DFT results

Calculations on cubic PtGeTe in P213 with r2SCAN+rVV10 yield a magnetization M of 0.00 μB/atom.